Computed values

DFT (PBEsol) predicts that 3R-calcium disilicide (101̄1) (R3̄m) (19.4 Å thick film) has a work function Φ of 3.89 eV.